Simulation summary

r2SCAN+rVV10 predicts that fcc Cu(111) on cubic BaF2(111) has a shortest distance across of 2.22 Å and an interface dipole of 1.56 eV.
r2SCAN+rVV10 with HSE06 band edges gives Im-3m Ta(110) on Amm2 BaTiO3(010) (remark: this method failed a lab check: a barrier's change between two metals on one substrate) an electron barrier of 0.133 eV and a hole barrier of 3.38 eV.
r²SCAN predicts that Ti8ON7 [Fm-3m, #225] has a volume of 9.5 Å³/atom.
r2SCAN+rVV10 gives P63/mmc MoTe2(0001) on P-3m1 Ge2Sb2Te5(0001) a work of separation of 0.275 J/m², a shortest distance across of 3.79 Å and an interface dipole of -0.00893 eV.
r2SCAN+rVV10 predicts that the interface between Nb(110) and Ti-terminated 211 MAX-type Ti2SnC(0001) has a work of separation of 4.39 J/m², a work of adhesion (at most twice the metal's surface energy) of 4.39 J/m², a contact angle of 39.6 degrees and a spacing of 2.46 Å.
r²SCAN predicts that Ni8SiP2 [Immm, #71] has a magnetic moment of 0.00 μB/atom.
r2SCAN+rVV10 gives NaCl-type ThP(100) on orthorhombic NiSi(011) a work of separation of 2.08 J/m², a shortest distance across of 2.31 Å and a contact potential of -1.86 eV.
r2SCAN+rVV10 with HSE06 band edges gives a L12 VRh3(110)/monoclinic Lu2WO6(001) stack (remark: this method failed a lab check: a barrier's change between two metals on one substrate) an electron barrier of 0.956 eV and a hole barrier of 3.79 eV.
r2SCAN with HSE06 band edges gives Lu3Bi on amorphous Al2O3 (remark: a learned potential made the glass; doubtful) a hole barrier of 5.08 eV.
r²SCAN gives a Co3Cr gate on a-ZrO2 (remark: a learned potential made the glass; this method failed a lab check: effective work function on HfO₂) an effective work function of 4.35 eV.
r2SCAN+rVV10 with HSE06 band edges gives a film of tetragonal Ca4Sb2O(001) on cubic Ge(100), coincidence cell 2 a valence offset (film less substrate) of -0.184 eV and a conduction offset (film less substrate) of 0.509 eV.
r2SCAN+rVV10 with HSE06 band edges predicts that a cubic CoSi2(110)/rhombohedral RbSmO2(10-14) stack, coincidence cell 3 (remark: this method failed a lab check: a barrier's change between two metals on one substrate; 4f levels left out) has an electron barrier of 2.56 eV and a hole barrier of 2.32 eV.
r2SCAN+rVV10 predicts that palmierite-type Ba3P2O8(0001) on hexagonal MoSe2(0001) has a work of separation of 0.319 J/m², a shortest distance across of 3.60 Å and an interface dipole of -0.471 eV.
r2SCAN+rVV10 gives rhombohedral RbDyS2(0001) on orthorhombic Ag2BaSnS4(010) a work of separation of 0.240 J/m², a shortest distance across of 3.49 Å and an interface dipole of -2.40 eV.
r2SCAN+rVV10 with HSE06 band edges predicts that P-3m1 NiTe2(0001) on Cmcm BaZnOS(001) (remark: this method failed a lab check: a barrier's change between two metals on one substrate) has an electron barrier of 2.65 eV and a hole barrier of 0.728 eV.
r2SCAN+rVV10 with HSE06 band edges predicts that F-43m AlP(110) on F-43m SiC(110) has a valence offset (film less substrate) of 0.193 eV and a conduction offset (film less substrate) of 0.235 eV.
r2SCAN+rVV10 with HSE06 band edges gives a film of orthorhombic CaH2(001) on monoclinic Y2SiO5(10-1) a valence offset (film less substrate) of 1.74 eV and a conduction offset (film less substrate) of -0.688 eV.
r2SCAN+rVV10 gives P213 CoSi(100) on Pna21 ZnCl2(010) a shortest distance across of 2.28 Å and an interface dipole of -1.07 eV.
r2SCAN+rVV10 predicts that I4/mcm W5Si3(110) on P4/mcc NbTe4(110) has a work of separation of 1.95 J/m², a shortest distance across of 2.53 Å and a contact potential of 0.764 eV.
r2SCAN+rVV10 predicts that hexagonal MoS2(0001) on cubic AlAs(111)A, coincidence cell 2 has a work of separation of 0.356 J/m², a shortest distance across of 3.19 Å and an interface dipole of -0.0367 eV.
r2SCAN+rVV10 with HSE06 band edges predicts that an antifluorite Ir2P(100)/orthorhombic Ba3P4(010) stack (remark: this method failed a lab check: a barrier's change between two metals on one substrate) has an electron barrier of 0.641 eV and a hole barrier of 0.429 eV.
r2SCAN+rVV10 with HSE06 band edges predicts that a film of rhombohedral Ga2O3(0001) on rhombohedral Sb2Te3(0001) has a valence offset (film less substrate) of -2.21 eV and a conduction offset (film less substrate) of 2.21 eV.
r2SCAN+rVV10 gives hexagonal Mg(0001) on hexagonal Cr2AlC(0001) a work of separation of 2.83 J/m², a shortest distance across of 2.61 Å and a contact potential of -0.869 eV.
r²SCAN gives MnTl on amorphous Al2O3 (remark: a learned potential made the glass; this method failed a lab check: effective work function on HfO₂) an effective work function of 3.90 eV.
r2SCAN+rVV10 predicts that tetragonal Ta2Se(001) on hexagonal AlN(10-10) (remark: this method failed a lab check: work of separation) has a work of separation of 0.582 J/m².
r2SCAN+rVV10 gives P63/mmc MoS2(0001) on Pmn21 Cu2MgSiSe4(010) a work of separation of 0.258 J/m², a shortest distance across of 3.26 Å and an interface dipole of 0.114 eV.
r2SCAN with hybrid band edges predicts that the a-Si2Ta2O9/4H-SiC heterojunction (remark: a learned potential made the glass) has a hole barrier of 2.58 eV.
r2SCAN+rVV10 predicts that hexagonal BeO(10-10) on cubic RuTe2(111), coincidence cell 2 has a work of separation of 0.440 J/m², a shortest distance across of 2.60 Å and an interface dipole of -0.0359 eV.
r2SCAN+rVV10 predicts that orthorhombic PtSi(011) on trigonal NiTe2(0001) has a work of separation of 1.17 J/m², a shortest distance across of 2.55 Å and a contact potential of 0.325 eV.
r2SCAN+rVV10 with HSE06 band edges predicts that CdI2 on PbI2 has an electron barrier from the lower sheet into the upper of 0.699 eV.
r2SCAN+rVV10 with HSE06 band edges predicts that a hexagonal MoP(10-10)/monoclinic MgV2O6(001) stack (remark: this method failed a lab check: a barrier's change between two metals on one substrate) has an electron barrier of 0.863 eV and a hole barrier of 3.12 eV.
r2SCAN+rVV10 predicts that Fm-3m KCl(100) on I4/mmm K2UO4(001) has a work of separation of 0.481 J/m², a shortest distance across of 2.81 Å and an interface dipole of 0.979 eV.